compound; symmetry; case; theory; remark; result
InTi2Mo; #123; -; PBEsol; without LO-TO splitting; ω_max(Γ) 287 1/cm
YCO3F; #189; -; PBEsol; -; "hole effective mass (harmonic mean over directions) 1.986 m0; highest Γ-point phonon frequency of the simulation cell 1484 1/cm"
ordered Mg0.5Cd0.25Zn0.25O; #166; -; r²SCANh; -; theoretical bandgap energy 3.26 eV
ordered Hg0.8Mg0.2S0.8Te0.2; #44; -; LDA; -; formation enthalpy -0.46 eV per atom
BaTcN3; Cmcm; -; r2SCAN; doubtful: the average over energy may be far from the value at the Fermi level itself, and can even change the other way; DOS within ~0.2 eV of E_F 0.341 states/eV per atom
ReAlSn; #107; -; PBEsol; without LO-TO splitting; ω_max(Γ) 357 1/cm
Ge3Sb2SeTe5; R3m; -; optB88-vdW; -; DOS within ~0.4 eV of E_F 0.292 states/eV per atom
RhSb; #194; -; r²SCAN+SOC; -; theoretical bandgap energy 0.00 eV
K2HSCl; #11; in the K2HSBr lattice; PBEsol; -; theoretical lowest direct bandgap 3.344 eV
SrCa2NAs; #123; -; r2SCAN; -; volume per atom 23.0 Å³/atom
CaRhAl5; P4/mmm; -; SevenNet-l3i5 (machine-learned potential); -; volume per atom 18.6 Å³/atom
CuPt; #123; -; AM05; without LO-TO splitting; ω_max(Γ) 242 1/cm